Calculated properties

| Formula | Space group | Case | experiment | Functional | Remark | Result |
|---|---|---|---|---|---|---|
| CsRbCa2Bi2 | P4mm | - | - | QSGW | - | theoretical minimum vertical band gap 2.207 eV |
| LaScAl2O6 | P4/mmm | at 3 GPa | - | PBEsol | - | average electron effective mass 0.73 m₀ |
| HfTi2PdNi3As4 | Pm | - | - | PBEsol | without LO-TO splitting | ω_max(Γ) 314 cm-1 |
| HfZr3Se12 | Cm | -3% [010] uniaxial strain | - | r2SCAN | - | harmonic average of the effective mass of holes over crystal directions 0.451 m₀ |
| Cu3W13 | Amm2 | - | - | TM | doubtful: it includes the strain energy of another functional's geometry | ΔHf 0.27 eV/atom |
| LaFeSnN | P4/nmm | collinear AFM, moments changing sign from one (100) plane to the next | - | r2SCAN | - | volume per atom 18.9 Å³/atom |
| Ni2CdZnSe4 | I-42m | - | - | r2SCAN | - | ΔHf -0.41 eV/atom |
| InNi4Ga3 | R-3m | - | - | PBEsol | - | volume per atom 12.7 Å³/atom |
| ZrSnS2Se2 | P-3m1 | - | - | PET-OMat-S+D3(BJ) (machine-learned potential) | without LO-TO splitting | ω_max(Γ) 332 cm-1 |
| Cu3SbS4 | Amm2 | Imm2 ordered phase | Cu3SbS4 (I-42m): formation enthalpy = -200 kJ/mol (298 K, EMF) | SevenNet-l3i5 (machine-learned potential) | doubtful: a label or description may not fit the structure that was computed | ΔHf -0.17 eV/atom |
| AgSi2As3 | Cc | - | - | PBEsol | - | ΔHf 0.03 eV/atom |
| Fe2In3 | P-3m1 | - | - | PBEsol+DMFT | - | theoretical energy band gap 0.00 eV |
| As3SeS2Cl3 | P1 | P1 ordering, 53% unlike pairs | - | rev-vdW-DF2 | doubtful: it includes the strain energy of another functional's geometry | energy relative to the R3 ordering 13.04 meV per atom |
| Ca2CoO3 | Immm | - | - | vdW-DF2 | - | magnetic moment 0.17 μ_B/atom |
| Fe2AlGe | Fmm2 | - | - | vdW-DF2 | - | magnetic moment 0.00 μ_B/atom |
| Ca3Y | Cmmm | at 4 GPa | - | WC | - | volume per atom 31.8 Å³/atom |